When Ac4PdTl12 (Im-3m) is calculated with r2SCAN, the E_form is -0.39 eV atom⁻¹.
When LaYTe (I4/mmm) is calculated with PBE, the E_form is -0.90 eV atom⁻¹.
We ran PBEsol on CaCoSi2 (Cmcm) and found that its E_form is -0.59 eV atom⁻¹.
When TlInSe2 (thallium indium diselenide) (Pmmn) is calculated with r2SCAN+rVV10, the E_form is -0.64 eV atom⁻¹.
When K2B12H3I9 (R3) is calculated with r2SCAN, the E_form is -0.48 eV atom⁻¹.
We ran r2SCAN+rVV10 on Cs2PbBi2Te5 (R-3m) and found that its E_form is -0.69 eV atom⁻¹.
We ran r2SCAN+rVV10 on yellow thallium iodide and found that its E_form is -0.72 eV atom⁻¹. In the lab, it shows a formation enthalpy of -29.7 kcal/mol (298 K).
We ran r2SCAN on Pb6Sn(CO3)7 (P63) and found that its E_form is -1.45 eV atom⁻¹.
When SnICl (Pnma) is calculated with r2SCAN+rVV10, the E_form is -0.89 eV atom⁻¹.
We ran r2SCAN on Zr12IrSb3 (P1) and found that its E_form is -0.55 eV atom⁻¹.
When MoRe2B (Cmcm) is calculated with r2SCAN, the E_form is -0.28 eV atom⁻¹.
When SrAg2H (P-6m2) is calculated with r2SCAN, the E_form is -0.18 eV atom⁻¹.
We ran LDA on Ca2MgN (R-3m) and found that its E_form is -0.74 eV atom⁻¹.
We ran r2SCAN on Cs2SnTe5 (I4/mcm) and found that its E_form is -0.68 eV atom⁻¹.
We ran r2SCAN+rVV10 on CaPb3Br8 (R-3m) and found that its E_form is -1.33 eV atom⁻¹.
We ran r2SCAN on HoCu3I6 (Pmn21) and found that its E_form is -0.76 eV atom⁻¹.
We ran r2SCAN+rVV10 on Cu2MnHfS4 (Pm) and found that its E_form is -1.03 eV atom⁻¹.
When NaScO2 (Fddd) is calculated with r2SCAN, the E_form is -3.09 eV atom⁻¹.
When LuCuS2 (Pnma) is calculated with HSE06, the E_form is -1.55 eV atom⁻¹.
When BaCuScTe3 (Cmcm) is calculated with HSE06, the E_form is -1.38 eV atom⁻¹.
We ran r2SCAN on LaZrTaO6 (P321) and found that its E_form is -3.57 eV atom⁻¹.
When Ba4PdTe3 (Im-3m) is calculated with r2SCAN+rVV10, the E_form is -1.56 eV atom⁻¹.
We ran r2SCAN+rVV10 on KBr3 (Pnnm) and found that its E_form is -1.02 eV atom⁻¹.
We ran PBEsol on Ca2N (dicalcium nitride) (P-3m1) and found that its E_form is -0.84 eV atom⁻¹.
We ran r2SCAN on Nb6CuGe (Pm-3) and found that its E_form is -0.10 eV atom⁻¹.
We ran r2SCAN on SrNiF6 (R-3m) and found that its E_form is -2.74 eV atom⁻¹.
We ran r2SCAN+rVV10 on SrNi2Si (Pmmn) and found that its E_form is -0.50 eV atom⁻¹.
When ordered Na0.5Li0.5AlTe2 (I-4) is calculated with r2SCAN, the E_form is -0.83 eV atom⁻¹.
When Tl5O2Br (P21/m) (no spin) is calculated with r2SCAN+rVV10, the E_form is -0.71 eV atom⁻¹.
When NaSn (P4/mmm) is calculated with r2SCAN+rVV10, the E_form is -0.22 eV atom⁻¹. Measurements on NaSn (I41/acd) find a formation enthalpy of -12 kcal/mol (298 K).
We ran r2SCAN on delafossite silver aluminate (R-3m) and found that its E_form is -2.18 eV atom⁻¹.
We ran r2SCAN+rVV10 on CaSnPBr (R3m) and found that its E_form is -1.20 eV atom⁻¹.